Calculated properties

Ba2IrZn2 (C2/m) / r²SCAN / elastic stiffness C44 15.3 GPa / elastic stiffness C55 15.8 GPa / elastic stiffness C66 15.3 GPa / elastic stiffness C15 -1.4 GPa / elastic stiffness C25 -2.5 GPa / elastic stiffness C35 -2.7 GPa